Q: What does r2SCAN+rVV10 give for an O dangling bond (backed by three Hf) with added H near the interface of amorphous HfO2 on monolayer MoS2 (depth in a-HfO2 = 1.5 Å, relative to interface 2) (remark: one site in one model; the defect moves or rebonds away from this site; a lower structure may be missing; not checked against measurements)?
A: The binding energy (positive if bound) relative to interstitial H 5.4 Å into the amorphous HfO2 (Fermi level at the VBM of monolayer MoS2) is 0.07 eV.